Formula & Case & Method & Bond length H-Pd (at the defect, 64-site cell, one k-point) [Å] \\
\hline
c-Si & substitutional palladium impurity neighboring hydrogen in an interstitial position, q = 0, point group C1 & PBEsol at r²SCAN's lattice & 1.668 \\